First-principles data

Compound  Space group  Theory  Result
PdAgAu6  Amm2  r2SCAN  mean Pd Bader volume 15.5 Å³; mean Ag Bader volume 14.9 Å³; mean Au Bader volume 17.8 Å³
HfCu5Au6  Immm  r2SCAN  mean Hf Bader volume 12.2 Å³; mean Cu Bader volume 11.3 Å³; mean Au Bader volume 19.2 Å³
C12H16CdN2O8  C2/m  r2SCAN+rVV10  mean N Bader volume 13.6 Å³; mean H Bader volume 3.9 Å³; mean Cd Bader volume 14.9 Å³; mean C Bader volume 9.2 Å³; mean O Bader volume 17.7 Å³
rhombohedral Sc$_2$AgZn$_{16}$  R3m  r2SCAN  mean Sc Bader volume 12.9 Å³; mean Ag Bader volume 18.7 Å³; mean Zn Bader volume 15.1 Å³
Sr2RhPd3Ga4  P-4m2  r2SCAN  mean Sr Bader volume 18.2 Å³; mean Rh Bader volume 21.9 Å³; mean Pd Bader volume 23.3 Å³; mean Ga Bader volume 16.9 Å³
C12H15NO2  P21  r2SCAN+rVV10  mean C Bader volume 9.2 Å³; mean H Bader volume 6.2 Å³; mean O Bader volume 14.8 Å³; mean N Bader volume 10.9 Å³
η-carbide Mo$_4$Co$_2$C  -  r2SCAN  mean Mo Bader volume 13.9 Å³; mean Co Bader volume 11.8 Å³; mean C Bader volume 9.5 Å³
rhombohedral Cs$_8$Ga$_{11}$Cl  R$\bar{3}$c  r2SCAN  mean Cs Bader volume 42.4 Å³; mean Ga Bader volume 32.4 Å³; mean Cl Bader volume 36.2 Å³
orthorhombic HfAl$_2$Si  Cmcm  r2SCAN  mean Hf Bader volume 15.7 Å³; mean Al Bader volume 11.6 Å³; mean Si Bader volume 26.4 Å³
cubic PbOsO$_3$  Fd$\bar{3}$m  r2SCAN  mean Pb Bader volume 24.0 Å³; mean Os Bader volume 11.2 Å³; mean O Bader volume 11.3 Å³
monoclinic PdAu$_4$Zn  C2/m  r2SCAN  mean Pd Bader volume 15.5 Å³; mean Au Bader volume 18.0 Å³; mean Zn Bader volume 11.4 Å³
Gd2Sn2O7  Fd-3m  r2SCAN  mean Gd Bader volume 14.5 Å³; mean Sn Bader volume 10.0 Å³; mean O Bader volume 13.5 Å³
tetragonal Ag$_3$CuIn$_4$Te$_8$  P$\bar{4}$  r2SCAN+rVV10  mean Ag Bader volume 25.3 Å³; mean Cu Bader volume 17.5 Å³; mean In Bader volume 24.8 Å³; mean Te Bader volume 40.9 Å³
Fe2P-type Mn$_2$P  -  r2SCAN  mean Mn Bader volume 10.6 Å³; mean P Bader volume 16.2 Å³
Pd7Al2Si2  Imm2  r2SCAN  mean Pd Bader volume 18.0 Å³; mean Al Bader volume 6.1 Å³; mean Si Bader volume 11.0 Å³
rhombohedral YTi$_2$Rh$_4$Al  R$\bar{3}$m  r2SCAN  mean Y Bader volume 14.3 Å³; mean Ti Bader volume 10.1 Å³; mean Rh Bader volume 22.1 Å³; mean Al Bader volume 5.7 Å³
Ti2Co6C  Fm-3m  r2SCAN  mean Ti Bader volume 8.9 Å³; mean Co Bader volume 11.6 Å³; mean C Bader volume 7.5 Å³
monoclinic C$_{10}$H$_{15}$NO$_2$S  P2$_1$  r2SCAN+rVV10  mean C Bader volume 10.0 Å³; mean H Bader volume 5.9 Å³; mean O Bader volume 17.3 Å³; mean N Bader volume 17.9 Å³; mean S Bader volume 7.3 Å³
orthorhombic YZr$_2$Ir$_2$In$_3$  Amm2  r2SCAN  mean Y Bader volume 14.7 Å³; mean Zr Bader volume 14.5 Å³; mean Ir Bader volume 25.5 Å³; mean In Bader volume 24.5 Å³
Y2ZnTiO6  R3  r2SCAN  mean Y Bader volume 12.6 Å³; mean Zn Bader volume 9.1 Å³; mean Ti Bader volume 6.9 Å³; mean O Bader volume 13.1 Å³
rhombohedral Tl$_2$ThU$_3$O$_{12}$  R$\bar{3}$m  r2SCAN  mean Tl Bader volume 37.6 Å³; mean Th Bader volume 18.8 Å³; mean U Bader volume 14.4 Å³; mean O Bader volume 17.3 Å³
monoclinic MgInF$_3$  C2/m  r2SCAN+rVV10  mean Mg Bader volume 4.4 Å³; mean In Bader volume 29.7 Å³; mean F Bader volume 15.0 Å³
cubic V$_2$WMo  F$\bar{4}$3m  r2SCAN  mean V Bader volume 11.0 Å³; mean W Bader volume 19.0 Å³; mean Mo Bader volume 16.9 Å³
tetragonal VNi$_2$Cu  P4/mmm  r2SCAN  mean V Bader volume 9.8 Å³; mean Ni Bader volume 12.1 Å³; mean Cu Bader volume 11.1 Å³
tetragonal La$_2$Ni$_3$P$_4$  P$\bar{4}$m2  r2SCAN  mean La Bader volume 19.4 Å³; mean Ni Bader volume 12.2 Å³; mean P Bader volume 18.7 Å³
Co3Si4  C2/m  r2SCAN  mean Co Bader volume 11.8 Å³; mean Si Bader volume 12.8 Å³
orthorhombic BaRhZn$_2$  Cmcm  r2SCAN  mean Ba Bader volume 28.6 Å³; mean Rh Bader volume 23.5 Å³; mean Zn Bader volume 19.5 Å³
Ge2ON2  Cmc21  r2SCAN  mean Ge Bader volume 8.5 Å³; mean O Bader volume 18.6 Å³; mean N Bader volume 16.5 Å³
monoclinic Cs$_2$CeSm$_2$S$_6$  C2/m  r2SCAN+rVV10  mean Cs Bader volume 37.9 Å³; mean Ce Bader volume 18.5 Å³; mean Sm Bader volume 18.0 Å³; mean S Bader volume 34.2 Å³
La4Ni3Si  Pmm2  r2SCAN  mean La Bader volume 24.9 Å³; mean Ni Bader volume 20.5 Å³; mean Si Bader volume 25.5 Å³
cubic AgSeF$_6$  Fm$\bar{3}$m  r2SCAN  mean Ag Bader volume 17.3 Å³; mean Se Bader volume 8.2 Å³; mean F Bader volume 15.7 Å³
tetragonal La$_8$CuMn$_7$O$_{24}$  P4/mmm  r2SCAN+U  mean La Bader volume 17.8 Å³; mean Cu Bader volume 7.8 Å³; mean Mn Bader volume 6.8 Å³; mean O Bader volume 11.5 Å³